First-principles data

Ti4CP2N (P-3m1), (11-20) surface, 6.3 Å film
functional: PBEsol
γ_surf: 2.4 J/m²

B6 Ca1 Cr2 (Immm, #71)
functional: HSE06
ΔEf: -0.2 eV/atom

Au7Ag3 (C2/m)
functional: r²SCAN
length of lattice vector a: 14.94 angstrom
unit-cell parameter b: 4.039 angstrom
cell parameter along the c axis: 5.886 angstrom
angle β between the conventional lattice vectors a and c: 101.0 deg

C4 Nb3 Ta2 (C2/m, #12), point defect Ta_Nb^× (6-fold site), 27-atom cell, chemical potentials of the pure elements
functional: PBEsol
energy of formation: -0.1 eV

Cu2Ru3O8 (C2/m), (100) surface, 4.7 Å film
functional: PBEsol
E_vac − EF: 5.2 eV

Pd1 Sc1 Y1(10-10) slab (P-62m, #189), d_slab = 6.1 Å
functional: r²SCAN+SOC
DOS within ~0.2 eV of EF: 1.569 states/eV per atom

ordered InTe0.4Se0.2S0.4(11-20) slab (R-3m, #166), d_slab = 4.1 Å
functional: PBEsol
remark: doubtful
DOS within ~0.2 eV of EF: 0.121 states/eV per atom

zincblende GaSb (F-43m, #216)
functional: LDA
volume per atom: 28 A^3/atom

Ir2Pt (Cmcm), Ni substituting for Pt, 1 in 12
functional: HSE06
ΔE_sub: 0.1 eV

Au1 La1 S2 (C2/m, #12), point defect Pr_La, 1/9 substitution
functional: HSE06
remark: doubtful: it includes the strain energy of another functional's geometry
ΔE_sub: 0.4 eV

Ba1 Mo3 Se3 (P63/m, #176)
functional: PBEsol
ΔEf: -0.9 eV/atom

Co4Ga (I4/m)
functional: r²SCAN
net magnetization: 1.3 μB per atom

Ag1 Y4 Zn1 (P4/mmm, #123), point defect Va_Y^× (next to 4 Zn), supercell of 24 atoms
functional: HSE06
DOS within ~0.4 eV of EF: 0.843 states/eV per atom

HfZrCuSi4 (Cmcm), (001) surface, 9.1 Å film
functional: r²SCAN+SOC
remark: doubtful: it includes the strain energy of another functional's geometry
γ_surf: 1.9 J/m²

Cu2SiTe3 (Cc), (010) surface, 6.2 Å film
functional: MACE-MPA-0 (machine-learned potential)
γ_surf: 0.2 J/m²

Au3 Cu3 Zn5 (Cm, #8)
functional: PET-OMat-S (machine-learned potential)
volume per atom: 15 A^3/atom

ordered AlP0.5As0.25Sb0.25(11-20) slab (P3m1, #156), d_slab = 4.0 Å
functional: PBEsol
γ_surf: 0.6 J/m²

In2 Sn5 (Immm, #71)
functional: HSE06
theoretical energy gap: 0.0 eV

ordered InP0.875Sb0.125 (R3m, #160), point defect Va_In^× (site 7 of 8), 48-atom cell, chemical potentials of the pure elements
functional: r²SCAN
energy of formation: 1.6 eV

Co1 Ge2 Hf1 (P4/nmm, #129)
functional: r²SCAN
DOS within ~0.2 eV of EF: 0.429 states/eV per atom

Hf2TiVN4 (R-3m), (11-20) surface, 7.7 Å film
functional: HSE06
remark: doubtful: it includes the strain energy of another functional's geometry
γ_surf: 2.4 J/m²

Li6 O8 Sb1 V1 (P2, #3)
functional: r²SCAN
remark: doubtful
electron effective mass m*: 2.92 m_0

ordered Cs0.5Rb1.5CdSn (Pm, #6), point defect Va_Sn^× (8-fold site), 32-atom cell, chemical potentials of the pure elements
functional: PBEsol
remark: doubtful
energy of formation: 1.6 eV

Al1 Cr5(100) slab (Cmmm, #65), d_slab = 8.2 Å
functional: PBEsol
remark: doubtful
mean nearest-neighbour (NN) spacing: 2.432 angstrom
film thickness (nucleus to nucleus): 6.500 angstrom
separation of the closest pair of atoms: 2.384 angstrom

ordered GaTe0.125Se0.875 (P1, #1), point defect P_Se (site 3 of 7), 1/14 substitution
functional: HSE06+D3(BJ)
theoretical largest spacing between adjacent energy levels near the Fermi level: 1.093 eV
theoretical HOMO-LUMO energy gap ΔEHL: 0.000 eV

Cu3 Ir1(10-10) slab (P63/mmc, #194), d_slab = 13.4 Å
functional: HSE06
remark: doubtful: it includes the strain energy of another functional's geometry
γ_surf: 2.0 J/m²

Al1 Ni4(001) slab (Imma, #74), d_slab = 11.9 Å
functional: optPBE-vdW
E_vac − EF: 4.5 eV

A15 Mo3Ge, point defect Zn_Mo, 1/24 substitution
functional: r²SCAN
DOS within ~0.4 eV of EF: 0.495 states/eV per atom

Fe1 Zr1 (Pm-3m, #221), point defect H_i^×, Zr-rich environment, 32 atoms per supercell
functional: MACE-MPA-0 (machine-learned potential)
energy of formation: -0.3 eV

Pd2In3 (P-3m1), Pb substituting for In (6-fold site), 1 in 18
functional: r²SCAN+SOC
DOS within ~0.4 eV of EF: 0.277 states/eV per atom

PtNi6Cu (P4/mmm)
functional: PBEsol+DMFT
largest persistent d-electron local moment in the paramagnet: 0.356 μB
max. d-shell μ_inst: 1.048 μB
ratio of the quasiparticle effective mass to the band mass: 2.166

Ta6RhPt5 (Immm), (001) surface, 17.8 Å film
functional: PET-OMat-S (machine-learned potential)
γ_surf: 2.4 J/m²